bare Mo(110) versus amorphous SiO2 with 4.1 OH per nm², initial uptake of MoOCl4 after the inhibitor butylphosphonic acid (100 Pa; a full layer wherever it stays), precursor at 10 Pa | transition-state theory on r²SCAN+rVV10 (no better than guessing on published processes) (remark: this method missed its lab check on sticking probabilities; first steps on ideal surfaces, not a film's selectivity; one patch of a glass that a learned potential made; the slab has a lower form; this approach missed its lab check on selectivity; uptake on SiO2 is rough) | log10 of the uptake rate ratio of Mo(110) to SiO2 at 250 °C 6.7